Simulation summary

Q: What does r2SCAN+rVV10 give for Zr(NMe2)4 adsorbed on hydroxylated bixbyite In2O3(111), with 3.4 bridging OH per nm² (molecular adsorption, coverage 0.56 nm⁻²) (remark: at best metastable, as a reacted form is lower in r2SCAN+rVV10; a bond of the surface opens)?
A: The shortest bond from adsorbate Zr to surface O is 2.27 Å, the shortest bond from adsorbate N to surface In is 2.31 Å, the largest change in Zr-N bond length on adsorption is 0.214 Å, the largest change in C-N bond length on adsorption is 0.022 Å and the largest change in C-H bond length on adsorption is -0.011 Å.